Computed values

CSi3O8 (space group Fmm2) was studied in DFT (r2SCAN), where its conduction-band effective mass equals 0.63 m_0.
ordered Ga0.5Al1.5O3 (space group R3) (biaxial ε∥ = +1.5%, (11-20) plane) was studied in DFT (PBEsol), where its V/N equals 9.0 Å³/atom.